Calculated properties

Q: What does r2SCAN+rVV10 give for the band of the bend of OH bonded to B (mixed with the B-O stretch of OH bonded to B; the lower in wavenumber of 2 such; one mode per cell) at the reacting site before the step B-O-H* + HfCl4 → B-O-HfCl3* + HCl (earlier: BCl3 binds at O-H and loses Cl as HCl, then H2O replaces the grafted group's Cl with OH, releasing HCl (twice)) on low-cristobalite SiO2(101) (single-silanol coverage: 4.9 nm⁻²) (computational cell 1.6 nm² in area) (remark: not checked against measurements)?
A: The absolute IR intensity A per cell (E-field perpendicular to the surface) is 14 km/mol.